According to r²SCAN+rVV10, Al3Ru2 [I4/mmm] has an electronic DOS in a window of about ±0.4 eV centered on the Fermi energy of 0.295 states/eV per atom.